Within DFT-r2SCAN, an O atom (bonded to 2 Ga and 1 Zn; 1.61 Å from the defect) at interstitial H (charge +1; as a hydroxyl; nearest metals Zn at 2.5 Å, Ga at 2.5 Å, Ga at 2.6 Å, Zn at 2.6 Å and Ga at 2.7 Å) in amorphous phase of In-Ga-Zn-O with 1:4:1 cation stoichiometry (remark: such values missed their lab check; a learned potential made the glass) is found to have a quadrupole coupling C_Q of ¹⁷O of 4.10 MHz and a field-gradient asymmetry η of 0.88.
An O atom (bonded to 3 In and 1 Zn at 1.99 to 2.33 Å) in a-In-Zn-O (cation ratio In:Zn = 2:1) (defect-free, quenched sample 7) was studied in DFT-r2SCAN (remark: such values missed their lab check; a learned potential made the glass), where its quadrupole coupling C_Q of ¹⁷O equals -2.92 MHz and its field-gradient asymmetry η equals 0.37.
Within LAK on r²SCAN geometries, an O atom (bonded to 1 In and 2 Ga; 3.04 Å from the defect) at an O vacancy (charge 0; the missing O was bonded to 3 Ga; nearest metals Ga at 1.4 Å, Ga at 1.9 Å, Ga at 2.3 Å, In at 3.4 Å and Ga at 3.7 Å) in a-In-Ga-O (cation ratio In:Ga = 1:1) (remark: such values missed their lab check; a learned potential made the glass) is found to have a quadrupole coupling C_Q of ¹⁷O of 4.57 MHz.
An O atom (bonded to 4 Zn at 1.91 to 1.98 Å) in amorphous phase of In-Ga-Zn-O with 1:1:4 cation stoichiometry (defect-free, quenched sample 6) was studied in DFT-r2SCAN (remark: such values missed their lab check; a learned potential made the glass), where its quadrupole coupling C_Q of ¹⁷O equals -3.03 MHz and its field-gradient asymmetry η equals 0.23.
Within LAK on r²SCAN geometries, an O atom (bonded to 1 In and 2 Ga; 1.99 Å from the defect) at interstitial H (charge -1; as a hydroxyl; nearest metals Ga at 2.5 Å, Ga at 2.6 Å, In at 2.7 Å, In at 3.2 Å and Ga at 3.2 Å) in a-In-Ga-O (cation ratio In:Ga = 1:2) (remark: such values missed their lab check; a learned potential made the glass; metals trap two of the electrons, and in HSE06 such forms are almost never as stable as charge +1) is found to have a quadrupole coupling C_Q of ¹⁷O of -4.76 MHz.
An O atom (bonded to 3 Ga; 3.00 Å from the defect) at an O vacancy (charge +2; the missing O was bonded to 3 Ga; nearest metals Ga at 1.5 Å, Ga at 2.0 Å, Ga at 2.8 Å, Ga at 3.0 Å and Ga at 3.4 Å) in a-Ga-Zn-O (cation ratio Ga:Zn = 5:1) was studied in DFT-r2SCAN (remark: such values missed their lab check; a learned potential made the glass), where its quadrupole coupling C_Q of ¹⁷O equals 6.20 MHz and its field-gradient asymmetry η equals 0.26.
Within DFT-r2SCAN, an O atom (bonded to 2 Ga and 1 Zn; 2.73 Å from the defect) at interstitial H (charge +1; as a hydroxyl; nearest metals Ga at 2.4 Å, Zn at 2.5 Å, Zn at 2.6 Å, Ga at 2.8 Å and Ga at 3.1 Å) in a-Ga-Zn-O (cation ratio Ga:Zn = 2:1) (remark: such values missed their lab check; a learned potential made the glass) is found to have a quadrupole coupling C_Q of ¹⁷O of 4.75 MHz and a field-gradient asymmetry η of 0.86.
Within HSE06 on r²SCAN geometries, an O atom (bonded to 2 In and 2 Zn; 2.80 Å from the defect) at an O vacancy (charge +2; the missing O was bonded to 2 In and 2 Zn; nearest metals In at 2.1 Å, Zn at 2.4 Å, In at 2.6 Å, Zn at 2.8 Å and Zn at 2.8 Å) in amorphous phase of In-Ga-Zn-O with 5:1:3 cation stoichiometry (remark: such values missed their lab check; a learned potential made the glass; includes a lasting rearrangement of the glass) is found to have a quadrupole coupling C_Q of ¹⁷O of 2.35 MHz.
An O atom (bonded to 2 In and 1 Zn; to 3 In and 1 Zn without the defect; 3.24 Å from the defect) at an O vacancy (charge 0; the missing O was bonded to 3 In; nearest metals In at 1.5 Å, In at 2.2 Å, In at 2.6 Å, In at 3.5 Å and Zn at 3.5 Å) in amorphous In-Ga-Zn oxide (In:Ga:Zn = 5:1:6) was studied in HSE06 on r²SCAN geometries (remark: such values missed their lab check; a learned potential made the glass; includes a lasting rearrangement of the glass), where its quadrupole coupling C_Q of ¹⁷O equals 2.08 MHz.
An O atom (bonded to 3 Ga at 1.78 to 2.00 Å) in a-Ga2O3 (defect-free, quenched sample 5) was studied in DFT-r2SCAN (remark: such values missed their lab check; a learned potential made the glass), where its quadrupole coupling C_Q of ¹⁷O equals 5.32 MHz and its field-gradient asymmetry η equals 0.30.
An O atom (bonded to 2 In and 1 Ga; 1.49 Å from the defect) at interstitial H (charge +1; as a hydroxyl; nearest metals Zn at 2.4 Å, Zn at 2.5 Å, In at 2.5 Å, Ga at 2.7 Å and In at 2.7 Å) in amorphous In-Ga-Zn oxide (In:Ga:Zn = 2:1:3) was studied in LAK on r²SCAN geometries (remark: such values missed their lab check; a learned potential made the glass; includes a lasting rearrangement of the glass), where its quadrupole coupling C_Q of ¹⁷O equals 2.08 MHz.
Within HSE06 on r²SCAN geometries, an O atom (bonded to 3 In at 2.06 to 2.09 Å) (the lower in coupling of 2 such) in a-In-Ga-O (cation ratio In:Ga = 3:1) (defect-free, quenched sample 7) (remark: such values missed their lab check; a learned potential made the glass) is found to have a quadrupole coupling C_Q of ¹⁷O of 3.85 MHz.